Computed values

Compound, Symmetry, Case, Method, Remark, Result
monoclinic Y4Mg3Ru2(100) slab, "P2/m, no. 10", "outermost layer a half layer of Mg, subsurface Y", r2SCAN, -, displacement of surface magnesium atoms away from the middle of the slab -0.36 Å
MnV5O12, C2, -, r2SCAN, -, convex hull distance ΔE_hull 34 meV/atom; E_coh per atom 5.89 eV/atom; mass per unit volume 3.44 g/cm3
monoclinic Rb2GeS3, "C2/m, no. 12", missing germanium atom (VGe), r²SCAN+rVV10 with HSE06 band edges, -, zero-phonon line (ZPL) for electron capture at q = +1 2.56 eV; relaxation energy for electron capture in charge state +1 0.81 eV; photoluminescence peak energy for radiative recombination of a conduction-band electron with the defect in charge state +1 1.75 eV; emission FWHM at 300 K for electron capture in charge state +1 0.51 eV
tetragonal GeSiS4, "I-4, no. 82", "fluorine atom occupying a sulfur lattice site (FS), defect formation energy minimized over growth conditions", r²SCAN with HSE06 band edges, -, formation energy in the +1 charge state with the Fermi level at the valence band maximum -0.48 eV; formation energy in the 0 charge state with the Fermi level at the valence band maximum 1.26 eV; formation energy in the -1 charge state with the Fermi level at the valence band maximum 3.36 eV
monoclinic Ca3Al2As4(110) slab, "C2/c, no. 15", "outermost layer As, subsurface Al, from the bulk band edges", r2SCAN, -, VBM depth below vacuum 3.99 eV
trigonal BaZnO2(0001) slab, "P3_121, no. 152", "outermost layer a half layer of Ba, subsurface O, from the bulk band edges", r2SCAN, -, VBM depth below vacuum 4.28 eV
CeAu4Si2, Cmmm, "(001) surface, ending in CeAu2 over Au2Si2", r2SCAN, -, E_vac − E_F 3.78 eV
alpha-NaFeO2-type KBiS2, -, "potassium on the bismuth site (KBi), defect formation energy minimized over growth conditions", r²SCAN+rVV10 with HSE06 band edges, further charges may be stable, formation energy ΔE_f with the Fermi level at the center of the bandgap 0.63 eV
BaZn2O3, Immm, "(011) surface, ending in half a plane of Ba over O, from the bulk band edges", HSE06, -, electron affinity 0.64 eV
trigonal SrMnSeO6(11-20) slab, "P312, no. 149", "outermost layer O, subsurface O and O, from the bulk band edges", r²SCAN+U, -, electron affinity 4.58 eV
triclinic C18H15CrNO3, "P-1, no. 2", "missing carbon atom (VC), atomic position 2i: 0.01, 0.17, 0.91", r²SCAN+rVV10 with HSE06 band edges, -, ε(0/-) − E_v 3.24 eV; E_c − ε(0/-) 0.74 eV; ε(-/2-) − E_v 3.51 eV; E_c − ε(-/2-) 0.47 eV
monoclinic ZrO2, P21/c, Ge on Zr's site next to Y on Zr's site, HSE06, -, total spin moment for q = 0 1 μ_B; total spin moment for q = -1 0 μ_B; total spin moment for q = -3 0 μ_B
rhombohedral Ni2Te3, "R-3m, no. 166", -, r²SCAN+rVV10, -, energy of exfoliation 38.6 meV/Å^2; exfoliation energy per atom 95 meV/atom; exfoliation energy without layer relaxation 46.4 meV/Å^2; monolayer DOS at E_F 0.73 per eV per atom; monolayer WF 5.12 eV
monoclinic SrSnS2(001) slab, "P2_1/c, no. 14", "outermost layer S, subsurface Sn", r²SCAN+rVV10, -, displacement of surface sulfur atoms away from the middle of the slab -0.12 Å
CdGe0.5Sn0.5As2, "I-42d, no. 122", randomly mixed alloy, r²SCAN+rVV10, -, avg. NN spacing (Sn–As) 2.60 Å; avg. NN spacing (Ge–As) 2.45 Å
SrSn3, R-3m, dilute Co solute, r2SCAN, it replaces Sn; with a chemical potential of 0.0 eV for the replaced atom, E_sol relative to the pure solute element 1.34 eV
TaSn2, Fddd, "(011) surface, ending in Sn over Ta", r2SCAN, -, surface energy γ 1.15 J m⁻²
AgCuCdGeS4, "Pmn2_1, no. 31", randomly mixed alloy, HSE06, -, theoretical bandgap energy 1.61 eV
wurtzite AlN, P63mc, Mg on Al's site, HSE06, shallow levels aren't counted, highest stable q 0 e; most negative stable charge state -1 e
h-BN, -, defect pair of a magnesium atom occupying a boron lattice site and a carbon atom occupying a boron lattice site (MgB–CB), PBE0, -, complex binding energy for C_B^+ + Mg_B^0 ⇌ (C_B-Mg_B)^+ (positive if bound) 1.02 eV; complex binding energy for C_B^+ + Mg_B^- ⇌ (C_B-Mg_B)^0 (positive if bound) 1.83 eV
alpha-quartz SiO2, "P3_221, no. 154", "fluorine atom occupying an oxygen lattice site (FO), defect formation energy minimized over growth conditions", r²SCAN with HSE06 band edges, -, formation energy in the +1 charge state with the Fermi level at the valence band maximum -2.83 eV; formation energy in the 0 charge state with the Fermi level at the valence band maximum 2.61 eV; formation energy in the -1 charge state with the Fermi level at the valence band maximum 7.62 eV
tetragonal Mg2SnSiP4, "I-4, no. 82", "missing magnesium atom (VMg), 2c site (0, 0.5, 0.25)", DD-RSH-CAM, further charges may be stable, ε(-/2-) − E_v 1.19 eV; E_c − ε(-/2-) 1.31 eV
tetragonal KAgO, "I4/mmm, no. 139", "nickel atom occupying a silver lattice site (NiAg), defect formation energy minimized over growth conditions", r²SCAN with HSE06 band edges, -, formation energy in the +1 charge state with the Fermi level at the valence band maximum 0.09 eV; formation energy in the 0 charge state with the Fermi level at the valence band maximum 1.14 eV; formation energy in the -1 charge state with the Fermi level at the valence band maximum 4.35 eV
monoclinic LaSbO4(11-2) slab, "P2_1/c, no. 14", "outermost layer a half layer of O, subsurface O, 2 O, a half layer of O and Sb2O, from the bulk band edges", r2SCAN, -, electron affinity 3.29 eV